Task: estimate the r2SCAN meta-GGA result for Fe2Zn3 [I4/mmm].
Answer: bulk modulus B 124 GPa

Q: What does r2SCAN meta-GGA give for NiP3 [Im-3]?
A: The bulk modulus B is 127 GPa.

Task: estimate the r2SCAN meta-GGA result for GdFeAl4 [Pmma].
Answer: bulk modulus B 92 GPa

Task: estimate the r2SCAN meta-GGA result for cubic InN.
Answer: bulk modulus B 139 GPa
In the lab, InN (wurtzite, P63mc) shows a bulk modulus of 144 GPa (X-ray diffraction).

Task: estimate the r2SCAN meta-GGA result for Ag2BeSiS4 [I-4].
Answer: bulk modulus B 74 GPa

Task: estimate the r2SCAN meta-GGA result for Mn2ZnGa [I4/mmm].
Answer: bulk modulus B 89 GPa

Task: estimate the r2SCAN meta-GGA result for Ti6Ga2N [P-3m1].
Answer: bulk modulus B 139 GPa

Task: estimate the r2SCAN meta-GGA result for Mn2V3O8 [P63mc].
Answer: bulk modulus B 148 GPa

Task: estimate the r2SCAN meta-GGA result for SrSbF5 [Pbcm].
Answer: bulk modulus B 44 GPa

Task: estimate the r2SCAN meta-GGA result for LiCaP [P-6m2].
Answer: bulk modulus B 51 GPa

Task: estimate the r2SCAN+U result for LiTiVO4 [P4322].
Answer: bulk modulus B 130 GPa

Q: What does r2SCAN meta-GGA give for Rb2Ca(TeO3)2 [R-3m]?
A: The bulk modulus B is 41 GPa.

Task: estimate the r2SCAN meta-GGA result for Pt2CuSn [P4/mmm].
Answer: bulk modulus B 194 GPa

Q: What does r2SCAN meta-GGA give for Ti2BC [Cmcm]?
A: The bulk modulus B is 226 GPa.

Task: estimate the r2SCAN meta-GGA result for TiTa2B2 [P4/mbm].
Answer: bulk modulus B 247 GPa

Q: What does r2SCAN meta-GGA give for Th3CoSi2 [Pnma]?
A: The bulk modulus B is 84 GPa.

Q: What does r2SCAN meta-GGA give for cubic GaAs?
A: The bulk modulus B is 72 GPa.
As measured, it has a bulk modulus of 74.66 GPa (298 K, isothermal).

Task: estimate the r2SCAN meta-GGA result for Ti6Fe7Al16 [Fm-3m].
Answer: bulk modulus B 122 GPa

Task: estimate the r2SCAN meta-GGA result for Y12Co6Te [Im-3].
Answer: bulk modulus B 52 GPa

Task: estimate the r2SCAN meta-GGA result for Ba2Si5N8 [Pmn21].
Answer: bulk modulus B 174 GPa

Task: estimate the r2SCAN meta-GGA result for HfNi2Al5 [I4/mmm].
Answer: bulk modulus B 135 GPa

Q: What does r2SCAN meta-GGA give for MgAs2 [I4122]?
A: The bulk modulus B is 43 GPa.

Task: estimate the r2SCAN+rVV10 result for CaAl12Si4O27 [P-3].
Answer: bulk modulus B 228 GPa

Q: What does r2SCAN meta-GGA give for HfTiSb [Pnma]?
A: The bulk modulus B is 124 GPa.